At the r²SCAN on HSE06 geometries level, a tin-vacancy complex (Sn_Si–v_Si) in diamond cubic silicon (+1 charge state, S = 1/2, approximate C2h symmetry) (remark: sensitive to the k-mesh) shows a total spin-up minus spin-down population of the Si atoms of 1.02 electrons and a total spin-up minus spin-down population of the Sn atoms of -0.02 electrons.